Simulation summary

Compound	Symmetry	Theory	Threshold energy for direct absorption of 1 per micrometer [eV]	Calculated E_onset − Eg [eV]	Threshold energy for direct absorption of 10 per micrometer [eV]	α_direct at λ = 589 nm [per μm]	Maximum theoretical PV efficiency for a 0.5-micrometer-thick absorber (direct absorption only) [%]
C6H4ClNO3	P21/c, No. 14	r2SCAN+rVV10 shifted to the HSE06 gap	4.13	0.29	4.22	0.00	0.0